compound & system & method & remark & Bader charge q of the aluminum atom [e] & summed ligand Bader charge [e] & outward shift of the Al atom [Å] & shortest Al-surface bond distance, d$_{min}$ [Å] & number of unbroken bonds between the Al atom and the surface \\
\hline
a-Al$_2$O$_3$ with an areal fluorine density of 7.2×10¹⁴ cm⁻² & top Al atom (originally bonded to 2 O and 2 F) carrying 3 hfac (the surface has 3 F fewer), 1.11 nm² cell & r²SCAN+rVV10 & a state may be metastable; crowded by its periodic images; one patch of a glass that a learned potential made; the surface is metastable, as it has a lower form & 2.62 & -2.68 & 1.83 & 1.81 & 1 \\
α-AlF$_3$(01-12) + 1 AlF$_3$ & added Al atom (originally bonded to 5 F) carrying 2 CH3 (the surface has 2 F fewer), 1.92 nm² cell & r²SCAN+rVV10 & - & 2.46 & -1.51 & 0.71 & 1.81 & 2 \\